{"compound": "TaGeSi", "space_group": "I4mm", "method": "BEEF-vdW", "ΔEf [eV per atom]": -0.2}
{"compound": "VInAsF₆", "space_group": "P3", "method": "DFT-LDA", "remark": "doubtful: it includes the strain energy of another functional's geometry", "ΔEf [eV per atom]": -2.1}